Computed values

With r2SCAN+rVV10, we obtain for an I atom (bonded to Zr of the surface) of intact adsorbed SiH2I2 on clean m-ZrO₂(1̄11) (coverage 0.75 per nm²) (remark: partly dissociated, with a bond stretched by over 18%; at best metastable, as a reacted form is lower) an I–Zr bond length to the surface of 3.01 angstrom and a height z (z = 0 at the top heavy atom of the adsorbate-free surface) of 1.4 angstrom.